* Na3In3CrO8 (R-3m): r2SCAN+U minimum Cr–O interatomic distance 1.96 angstrom, minimum In–O interatomic distance 2.16 angstrom, minimum Na–O interatomic distance 2.41 angstrom
* WCr2Ni9 (P4/mmm): r²SCAN minimum Cr–Ni interatomic distance 2.47 angstrom, Ni–Ni nearest-neighbor distance 2.50 angstrom, minimum W–Ni interatomic distance 2.50 angstrom
* Sc2RhAu (P4/mmm): r²SCAN minimum Sc–Rh interatomic distance 2.80 angstrom, minimum Sc–Au interatomic distance 2.92 angstrom
* ZrCoPtZn (F-43m): r²SCAN minimum Co–Zn interatomic distance 2.71 angstrom, minimum Zr–Co interatomic distance 2.71 angstrom, minimum Zr–Pt interatomic distance 2.71 angstrom
* MgRhGe (Pnma): r²SCAN minimum Rh–Ge interatomic distance 2.44 angstrom, minimum Mg–Ge interatomic distance 2.81 angstrom
* Mn3Ti(PO4)4 (Pm): r2SCAN+U minimum P–O interatomic distance 1.50 angstrom, minimum Mn–O interatomic distance 1.86 angstrom, minimum Ti–O interatomic distance 1.89 angstrom
* Bi2ZnFeO6 (P4mm): r2SCAN+U minimum Fe–O interatomic distance 1.86 angstrom, minimum Zn–O interatomic distance 1.89 angstrom, minimum Bi–O interatomic distance 2.31 angstrom
* C3BiH9 (P-1): r2SCAN+rVV10 minimum C–H interatomic distance 1.09 angstrom, minimum C–Bi interatomic distance 2.27 angstrom
* Ca3RhO6 (R-3): r²SCAN minimum Rh–O interatomic distance 1.93 angstrom, minimum Ca–O interatomic distance 2.30 angstrom
* Pb(IO3)2 (P21/c): r²SCAN minimum I–O interatomic distance 1.80 angstrom, minimum Pb–O interatomic distance 2.47 angstrom
* KCdPuCl6 (P-31c): r2SCAN+rVV10 minimum Cd–Cl interatomic distance 2.63 angstrom, minimum Pu–Cl interatomic distance 2.73 angstrom, minimum K–Cl interatomic distance 3.09 angstrom
* rock salt HoSb: r2SCAN+rVV10 minimum Ho–Sb interatomic distance 3.07 angstrom
* Th2Pt4BeSi3 (P-4m2): r²SCAN minimum Pt–Si interatomic distance 2.41 angstrom, minimum Pt–Be interatomic distance 2.42 angstrom, minimum Th–Be interatomic distance 3.20 angstrom
* Li3Tm2ScSe6 (C2/m): r²SCAN minimum Sc–Se interatomic distance 2.73 angstrom, minimum Li–Se interatomic distance 2.78 angstrom, minimum Tm–Se interatomic distance 2.80 angstrom
* ScRh2 (Fd-3m): r²SCAN Rh–Rh nearest-neighbor distance 2.58 angstrom, minimum Sc–Rh interatomic distance 3.02 angstrom
* Hg5N4 (C2/m): r2SCAN+rVV10 N–N nearest-neighbor distance 1.10 angstrom, Hg–Hg nearest-neighbor distance 3.12 angstrom
* Y2ZnAl2 (Immm): r²SCAN minimum Zn–Al interatomic distance 2.55 angstrom, minimum Y–Al interatomic distance 3.14 angstrom
* Ir2Se2BrCl (Pmm2): r2SCAN+rVV10 minimum Ir–Se interatomic distance 2.43 angstrom, minimum Ir–Cl interatomic distance 2.44 angstrom, minimum Ir–Br interatomic distance 2.54 angstrom
* Ag2B4O7 (P-1): r²SCAN minimum B–O interatomic distance 1.36 angstrom, minimum Ag–O interatomic distance 2.29 angstrom
* Ta4RuRh5 (P-1): r²SCAN minimum Ta–Ru interatomic distance 2.60 angstrom, minimum Ta–Rh interatomic distance 2.63 angstrom
* CrF5 (Pnma): r2SCAN+U+rVV10 minimum Cr–F interatomic distance 1.70 angstrom
* Pt3Ag7 (Amm2): r²SCAN minimum Pt–Ag interatomic distance 2.81 angstrom, Pt–Pt nearest-neighbor distance 2.81 angstrom, Ag–Ag nearest-neighbor distance 2.82 angstrom
* LaCuGe (I41md): r²SCAN minimum Cu–Ge interatomic distance 2.44 angstrom, minimum La–Cu interatomic distance 3.22 angstrom
* Na2U2O5F2 (I4/mmm): r2SCAN+U minimum U–O interatomic distance 2.09 angstrom, minimum Na–F interatomic distance 2.18 angstrom
* CsMn(NO2)3 (R3): r2SCAN+U minimum N–O interatomic distance 1.24 angstrom, minimum Mn–O interatomic distance 2.30 angstrom, minimum Cs–O interatomic distance 3.10 angstrom
* K6H2I3Cl (C2/m): r2SCAN+rVV10 minimum K–H interatomic distance 3.02 angstrom, minimum K–Cl interatomic distance 3.14 angstrom, minimum K–I interatomic distance 3.39 angstrom
* Sc4Pd2PtAu (R-3m): r²SCAN minimum Sc–Pd interatomic distance 2.80 angstrom, minimum Sc–Pt interatomic distance 2.82 angstrom, minimum Sc–Au interatomic distance 2.89 angstrom
* Sn3AsSCl (P21/m): r2SCAN+rVV10 minimum Sn–S interatomic distance 2.70 angstrom, minimum Sn–As interatomic distance 2.71 angstrom, minimum Sn–Cl interatomic distance 2.93 angstrom
* ScHfZnAl (F-43m): r²SCAN minimum Hf–Zn interatomic distance 2.88 angstrom, minimum Sc–Al interatomic distance 2.88 angstrom, minimum Sc–Zn interatomic distance 2.88 angstrom
* TaV5Mn6 (Cmmm): r²SCAN minimum V–Mn interatomic distance 2.56 angstrom, minimum Ta–Mn interatomic distance 2.61 angstrom
* Hf7Zr3 (Immm): r²SCAN minimum Hf–Zr interatomic distance 2.84 angstrom, Hf–Hf nearest-neighbor distance 3.09 angstrom
* Rb2SnH4 (P21/m): r²SCAN minimum Sn–H interatomic distance 1.80 angstrom, minimum Rb–H interatomic distance 2.73 angstrom